Calculated properties

When Pt3SSe5 (space group #156) (-1.5% strain applied along the [11-20] axis) is calculated with r2SCAN+rVV10, the computed band gap is 0.00 eV.
We ran MACE-MPA-0 (machine-learned potential) on NbSiCSn (space group #156) and found that its lowest optical phonon at the zone centre (negative if imaginary) is -47.59 cm⁻¹.
We ran MACE-MPA-0 (machine-learned potential) on PtPdNi2Si4 (space group #6) and found that its volume is 13.5 Å³ per atom.
When AgHg2GaS4 (space group #31) is calculated with DFT (PBEsol), the mean electron mass is 0.06 electron masses.
When wurtzite aluminum nitride ((0001) biaxial strain, ε_∥ = +2%, ε_⊥ = 0) is calculated with DFT (PBEsol), the energy relative to the unstrained cell is 12.73 meV/atom and the mean in-plane stress, positive in tension is 9.511 GPa.
When cubic strontium titanate (-3% uniaxial deformation along [001], cell otherwise fixed) is calculated with DFT (PBEsol), the energy relative to the unstrained cell is 13.34 meV/atom and the uniaxial stress, positive in tension is -12.28 GPa.
When ordered ZnSe0.5S0.25Te0.25 (space group #6) (ε_biax = -0.75% in the (010) plane) is calculated with DFT (PBE), the hole mass (harmonic mean over directions) is 0.254 m_e.
When LaLuAl2O6 (space group #121) (+2.4% strain applied along the [001] axis) is calculated with DFT (PBE), the mean electron mass is 0.75 electron masses.